Computed values

We ran r2SCAN+rVV10 on rocksalt Al0.75Sc0.25N with O on 12.5% of the anion sites and compensating vacancies on 4.17% of the cation sites (σ = 0, single SQS configuration, Al34Sc12N42O6) (remark: the same calculation in HSE06 missed its lab check) and found that its calculated band gap Eg (counting any defect levels) is 2.3 eV.
We ran HSE06 on r2SCAN+rVV10 geometries on TiO2 in the rutile structure ((001)-oriented film strained by 25% of its lattice mismatch with RuO2, P42/mnm phase) (remark: not checked against measurements) and found that its calculated band gap Eg is 3.4 eV.
When polar orthorhombic (Pca21) Hf0.5Zr0.5O2 with Ca on 3.12% of the cation sites and compensating vacancies on 1.56% of the O sites ((001)-oriented film at -3% epitaxial strain, biaxial, one Zr16Hf15CaO63 special quasirandom structure, uniform switching through the t-phase) is calculated with HSE06 on r2SCAN+rVV10 geometries, the calculated band gap Eg (at the transition state) is 5.5 eV.
We ran HSE06 on r2SCAN+rVV10 geometries on layered hexagonal ZnO doped with 4.17 cat% Sr, held flat (σ = 0, single SQS configuration, Zn46Sr2O48) (remark: this method missed its lab check) and found that its calculated band gap Eg (counting any defect levels) is 2.8 eV.
We ran HSE06 on r2SCAN+rVV10 geometries on germanium-doped tetragonal-phase Hf0.5Zr0.5O2 (P42/nmc), doping level 6.25% of cation sites (Hf15Zr15Ge2O64 SQS supercell, one configuration, matched to the polar phase's (001) plane at +1% biaxial strain, own lowest-energy orientation) (remark: not checked against measurements; the tetragonal cell is distorted, and is tetragonal only on average) and found that its calculated band gap Eg (counting any defect levels) is 6.0 eV.
We ran r2SCAN+rVV10 on SnS-type monolayer SnS (ε_armchair = +4%, zigzag axis fixed, relaxed from a polar configuration) (remark: not checked against measurements) and found that its calculated band gap Eg is 1.9 eV.
When polar orthorhombic (Pca21) HfO2 with Ca on 3.12% of the cation sites and compensating vacancies on 1.56% of the O sites (film orientation (111), -1% biaxial strain, Hf31CaO63 simulation cell, one quasi-random structure) is calculated with HSE06 on r2SCAN+rVV10 geometries (remark: not checked against measurements), the calculated band gap Eg (counting any defect levels) is 5.2 eV.
When Y:Hf0.5Zr0.5O2, tetragonal P42/nmc, 6.25% cation-site substitution with 1.56% compensating and 3.12% additional uncompensated O-site vacancies (σ = 0, single SQS configuration, Hf15Zr15Y2O61) is calculated with HSE06 on r2SCAN+rVV10 geometries (remark: not checked against measurements), the calculated band gap Eg (counting any defect levels) is 1.9 eV.
When polar orthorhombic (Pca21) Hf0.5Zr0.5O2 with N on 3.12% of the anion sites and compensating vacancies on 1.56% of the O sites ((001) film at 0% biaxial strain, one quasi-random Hf16Zr16O61N2 cell) is calculated with HSE06 on r2SCAN+rVV10 geometries (remark: not checked against measurements), the calculated band gap Eg (counting any defect levels) is 4.7 eV.
When wz-Al0.75Sc0.25N with a cation-site La concentration of 8.33% ((0001) film, +3% biaxial strain, one Al32Sc12La4N48 SQS, lowest-barrier unconstrained switching path found, 48 f.u.) is calculated with HSE06 on r2SCAN+rVV10 geometries, the calculated band gap Eg (at the transition state) is 3.5 eV.
When perovskite LaScO3 ((001) film at +1% biaxial strain, space group P21/m) is calculated with HSE06 on r2SCAN+rVV10 geometries (remark: not checked against measurements), the calculated band gap Eg is 5.8 eV.
When monoclinic (P21/c) Hf0.5Zr0.5O2 with Ga on 6.25% of the cation sites and Ta on 6.25% of the cation sites (stress-free, one quasi-random Hf14Zr14Ga2Ta2O64 cell) is calculated with HSE06 (remark: not checked against measurements), the calculated band gap Eg (counting any defect levels) is 5.2 eV.